Compound  Symmetry  Functional  Result
monoclinic In₃SbS₆  #11  r2SCAN+rVV10  formation enthalpy -0.63 eV/atom
triclinic C₁₆H₂₀Cl₂CuN₈O₆  #2  r2SCAN+rVV10  bulk elastic modulus 19 GPa